monoclinic HfO<sub>2</sub> (P2<sub>1</sub>/c, monoclinic), Pd<sub>Hf</sub>, charge -3, spin 1/2, about C1 symmetry, nucleus: Hf with 7 O at 1.95 to 2.29 Å, 3.67 Å from the atom with the most spin by DD-PBE0 on HSE06 geometries (remark: hardly checked against measurements for such a metal; the isotropic part lacks core polarization) -> ¹⁷⁷Hf Fermi contact hyperfine interaction 4.79 MHz, ¹⁷⁷Hf anisotropic hyperfine parameter b (A∥ = a + 2b) -0.38 MHz